DFT results

GaFeMnW (P4222, No. 93) (under an applied pressure of 10 GPa) was studied in r²SCAN, where its density of states within about 0.4 eV of the Fermi level equals 0.393 states/eV per atom.
NpAsS (P4/nmm, No. 129) was studied in LDA, where its magnetic moment equals 1.17 μB/atom.
SnVW2S8 (Imm2, No. 44) ((010) biaxial strain, ε_∥ = -2.25%, ε_⊥ = 0) was studied in BEEF-vdW, where its magnetic moment equals 0.11 μB/atom.
CuW4Nb2Ta (R-3m, No. 166) was studied in PBEsol, where its lowest optical phonon at the zone centre (negative if imaginary) equals 100.5 cm⁻¹.
C10H8P3O6V (C2, No. 5) was studied in rVV10 (remark: doubtful), where its electron effective mass equals 3.52 m_e.
TaLuN2O (P21/c, No. 14) was studied in PBEsol, where its hole mass (harmonic mean over directions) equals 1.382 m_e.
Within r²SCAN, PbNbF6 (Fm-3m) is found to have a formation energy of -2.93 eV/atom.
W5Ta (P4/mmm) (+2% biaxial strain in the (001) plane) was studied in rev-vdW-DF2, where its calculated band gap equals 0.00 eV.
SrRbCsH4 (Cmcm, No. 63) was studied in r²SCAN, where its transverse speed of sound in a polycrystal equals 1.884 km/s and its elastic Debye temperature equals 212.0 K.
VS3 (Cmcm, No. 63) (under an applied pressure of 1 GPa) was studied in LDA, where its density of states within about 0.2 eV of the Fermi level equals 0.350 states/eV per atom.
Sc3MoN4 (P2/c) was studied in r²SCAN, where its lattice constant a equals 5.465 Å, its lattice constant b equals 6.290 Å, its lattice constant c equals 5.371 Å, its density equals 5.463 g/cm³, its mean distance to the nearest neighbour equals 2.178 Å and its β of the conventional cell equals 109.2 °.
Within PET-MAD-S 1.6 (machine-learned potential), BeAg2F4 (I-42m) (remark: without LO-TO splitting) is found to have a highest zone-center phonon of 777 cm-1.
Within PBEsol+DMFT, Co2Sr2CP2 (C2/m, No. 12) is found to have a largest lasting moment of a d shell in the paramagnet of 0.175 μB, a largest instantaneous moment of a d shell of 1.418 μB and a mass enhancement of the quasiparticles of 1.239.
Within PET-OMAD-S (machine-learned potential), Cd2Ba (P6/mmm, No. 191) is found to have a bulk modulus of 28 GPa.
Ga4CO4 (Cmc21, No. 36) was studied in r²SCAN, where its volume equals 13.7 Å³/atom.
Si3NbO8 (Cmmm, No. 65) was studied in PBEsol+DMFT, where its calculated band gap equals 0.00 eV.
SrCs2Se2O8 (R-3m, No. 166) was studied in HSE06, where its calculated band gap equals 6.10 eV.
Within PBEsol+DMFT, GaFeInF6 (C2, No. 5) is found to have a largest lasting moment of a d shell in the paramagnet of 3.925 μB and a largest instantaneous moment of a d shell of 3.934 μB.
Within WC, ordered La2Y2Sn0.5Ge1.5S (Amm2, No. 38) is found to have a density of states within about 0.4 eV of the Fermi level of 0.705 states/eV per atom.
Ga4N3P (R3m, No. 160) was studied in WC, where its volume equals 13.4 Å³/atom.
Within LAK, Sc2MgN (P63/mmc, No. 194) (under biaxial strain of +3% in the (0001) plane) is found to have a density of states within about 0.2 eV of the Fermi level of 0.893 states/eV per atom.
Within MACE-MPA-0 (machine-learned potential), NiPt4Mn3 (Cmmm, No. 65) is found to have a bulk modulus of 191 GPa.
C4N5S3 (P-1, No. 2) (under an applied pressure of 2 GPa) was studied in HSE12s, where its calculated band gap equals 0.00 eV.
Ga6AlAs6Sb (R3m) was studied in GFN1-xTB (tight binding), where its volume equals 24.4 Å³/atom.